* a Σ11(332) grain boundary in Cu with S for its roomy atom: r2SCAN segregation energy normalised per defect -0.47 eV, specific grain-boundary energy 0.54 J/m^2, excess free volume 0.760 angstrom, resistance-area product 0.492 fΩ m²
* Cu Σ11(113) GB (4× supercell) with O substituted at its most open site: r²SCAN (our DFT code, on a learned potential's structure, mesh ang: 32) segregation energy normalised per defect -0.0600 eV
* Σ7(123) grain boundary in Mo (structure 2) with C at interstitial site 1 and substitutional C at the compressed site: r2SCAN segregation energy normalised per defect -1.91 eV, specific grain-boundary energy 0.78 J/m^2, excess free volume 0.487 angstrom, resistance-area product 1.129 fΩ m²
* Σ17(530) grain boundary in Mo with O at interstitial site 2: r²SCAN (VASP, on a learned potential's structure, cutoff ev: 450, mesh ang: 32, semicore: True) segregation energy normalised per defect -2.25 eV